{"formula": "Na2LiSb", "sg": "P63mc", "xc": "PBEsol", "compression modulus [GPa]": 20}
{"formula": "TaCo2Ag", "sg": "P4/mmm", "xc": "MACE-MPA-0 (machine-learned potential)", "lowest Γ-point phonon frequency excluding acoustic modes (imaginary reported as negative) [cm-1]": 106.1}